DFT results

At the r²SCAN+rVV10 level, a C atom (in C2H9N2Si; bonded to 3 H and Si; one of 2 alike) of the adsorbed product of the step O-SiMe2(NMe2)* + N2H4 → O-SiMe2(NHNH2)* + HNMe2 (earlier: SiMe2(NMe2)2 binds at O-H and loses NMe2 as HNMe2) on α-cristobalite SiO2(101) with 4.9 Q³ silanols/nm² (coverage = 0.61/nm2) (remark: the product may have lower forms) shows a d_C-H of 1.09 Å, a d_C-Si of 1.85 Å and a Δz above the uppermost heavy atom of the adsorbate-free surface of 2.6 Å.